Simulation summary

1. manganese tantalate (space group No. 136): DFT (r2SCAN) strain ε of the best symmetry-retaining coincidence lattice with Ni(001) 3.1 %, minimal coincident interface area (MCIA) with Ni(001) at 2% tolerance 175 Å², in-plane strain for the best simple symmetry-conserving match to the nickel (001) substrate 3.1 %, strain ε at the optimal simple lattice match with Ni(001) 3.1 %
2. manganese molybdenum chloride MnMo2Cl6 (space group No. 131): r2SCAN+U in-plane strain for the best simple symmetry-conserving match to the nickel (001) substrate 0.8 %